crystal, symmetry, theory, incompressibility [GPa], lab value
Zn₂Pd₂Ca₃P₄, P3̄m1, r²SCAN, 83, -
SrSi, Pnma, r²SCAN, 48, -
zeta′-SnAu₅, -, r²SCAN+rVV10, 142, -
Y₃C, C2/m, r²SCAN+D4, 54, -
Li3Ag3Sn, R3m, r²SCAN+rVV10, 49, -
Al₂₄Ti₇Sb, P4/mmm, r²SCAN, 108, -
Al₇MgBa₂, C222, r²SCAN+rVV10, 53, -
BiHoSe₃, R3m, r²SCAN+rVV10, 35, -
MnGe(BO3)2, R-3, r²SCAN+U, 168, -
BiNiPr, F4̄3m, r²SCAN, 80, -
GaAl3N4, Pm, r²SCAN, 207, -
ilmenite-type LiTaO3, R-3, r²SCAN+U, 93, "LiTaO3 (R3c): bulk modulus 125.9 GPa (single crystal, 298 K, constant E, Reuss value from measured single-crystal elastic constants)"
CuHf₂N, Cmcm, GGA-PBEsol, 183, -
Al₂AuTi, P4/mmm, r²SCAN, 132, -
PbZr₃C, Pm3̄m, r²SCAN, 135, -
Cu2ZnTiSe4, Pmn21, r²SCAN, 69, -